* PbCaBa in Pnma, In_{Pb} center, 1 out of 8: GGA-PBEsol (remark: doubtful) net spin moment of the cell 0.248 μB, largest spin moment on one atom 0.039 μB